We ran transition-state theory on r2SCAN+rVV10 on the reaction MoCl5 → MoCl4* + Cl* at a full inhibitor layer of 3-hexyne (bound by hexyne + H* → C6H11*; 2.8 per nm²), less one molecule per cell, on (0001) surface of wurtzite CoO bearing 5.7 bridging OH groups per square nanometre, representing cobalt native oxide (1.40 nm² supercell, gas pressure 10 Pa) (remark: not checked against measurements; a surface atom is drawn up, over an unknown barrier; with estimated vibrations) and found that its common logarithm of the rate coefficient for the reverse process (per second) at 400 °C is 9.8.

We ran transition-state theory on rev-vdW-DF2//r2SCAN+rVV10 on the reaction Ir(acac)3 → C15H20IrO6* + H* (by C-H scission; Ir(acac)3 = tris(acetylacetonato)iridium) on clean Ru(0001) (1.57 nm² supercell, gas pressure 10 Pa) (remark: this method missed its lab check on sticking probabilities) and found that its common logarithm of the rate coefficient for the reverse process (per second) at 250 °C is 5.5 and its log10 of the reaction probability at 250 °C is 0.0.

When the reaction Hf(MeCp)2Me2 → C14H19Hf* + H* (by C-H scission; Hf(MeCp)2Me2 = dimethylbis(methylcyclopentadienyl)hafnium) at a full inhibitor layer of acetylacetone (enol) (bound by Hacac → C5H7O2* + ½ H2; 2.7 per nm²) on bare W(110) (1.48 nm² cell, gas at 10 Pa) is calculated with transition-state theory on rev-vdW-DF2//r2SCAN+rVV10 (remark: not checked against measurements; a product has no bond to the surface, and might desorb; with estimated vibrations), the common logarithm of the rate coefficient for the reverse process (per second) at 250 °C is 3.4.

We ran transition-state theory on optB88-vdW//r2SCAN+rVV10 on the reaction HfCp(NMe2)3 → C11H22HfN3* + H* (by C-H scission; HfCp(NMe2)3 = (cyclopentadienyl)tris(dimethylamido)hafnium) at a full inhibitor layer of thiophene (bound by thiophene → C4H3S* + ½ H2; 4.7 per nm²), less one molecule per cell, on clean Cu(111) (1.48 nm² supercell, gas pressure 10 Pa) (remark: not checked against measurements; a product has no bond to the surface, and might desorb; with estimated vibrations) and found that its common logarithm of the rate coefficient for the reverse process (per second) at 250 °C is 11.4.

We ran transition-state theory on optB88-vdW//r2SCAN+rVV10 on the reaction [C4H9S]* + GaMe3 → Me* + [C4H9S]GaMe2 (GaMe3 = trimethylgallium) at a full inhibitor layer of butanethiol (bound by BuSH → C4H9S* + ½ H2; 5.6 per nm²), less one molecule per cell, on bare TiN(100) slab (1.78 nm² supercell, gas pressure 10 Pa) (remark: not checked against measurements; from a constrained structure, not a true saddle; in the adsorbed product the ligand only bridges to the surface; the products lie above the transition state; the reference layer relaxed to a lower form; the top may be a constrained point on the way into the layer; with estimated vibrations) and found that its common logarithm of the rate coefficient for the reverse process (per second) at 250 °C is 10.5.

We ran transition-state theory on optB88-vdW//r2SCAN+rVV10 on the reaction Si-H* + MoCl5 → Si-Cl* + MoHCl4 at a full inhibitor layer of (dimethylamino)trimethylsilane (bound by SiMe3(NMe2) + H* → SiC3H9* + C2H7N; 3.4 per nm²), less one molecule per cell, on Si(100)-(2×1), with one OH and one H on each dimer, and every OH on the same side of the row (1.18 nm² cell, gas at 10 Pa) (remark: not checked against measurements; an unconfirmed saddle; with estimated vibrations) and found that its common logarithm of the rate coefficient for the reverse process (per second) at 400 °C is 4.5 and its log10 of the reaction probability at 400 °C is -6.1.

We ran transition-state theory on HSE06-D3(BJ)//r2SCAN+rVV10 on the reaction O-H* + Hf(OiPr)4 → O-Hf(OiPr)3* + iPrOH (Hf(OiPr)4 = tetraisopropoxohafnium) at a full inhibitor layer of (dimethylamino)trimethylsilane (bound by SiMe3(NMe2) + H* → SiC3H9* + C2H7N; 2.5 per nm²) on a-HfO2 with a surface OH coverage of 6.7 per nm² (1.19 nm² supercell, gas pressure 10 Pa) (remark: not checked against measurements; a surface atom is drawn up, over an unknown barrier; from a constrained structure, not a true saddle; one patch of a glass that a learned potential made; the top may be a constrained point on the way into the layer; with estimated vibrations) and found that its common logarithm of the rate coefficient for the reverse process (per second) at 250 °C is 10.4 and its log10 of the reaction probability at 250 °C is -10.4.